DFT results

1. Pt8Te (I4/mmm, no. 139): HSE06 (remark: doubtful: it includes the strain energy of another functional's geometry) formation energy per atom -0.04 eV/atom